First-principles data

crystal, space group, system, theory, density of states N(E) averaged over approximately EF ± 0.4 eV [states/eV per atom]
Hf2PdGe2, #127, "indium dopant on a germanium site, substituted fraction x = 1/12", PBEsol, 0.428